{"formula": "In6NPSb4", "sg": "Pmm2", "xc": "DFT-LDA", "density of states within about 0.4 eV of the Fermi level [states/eV per atom]": 0.129}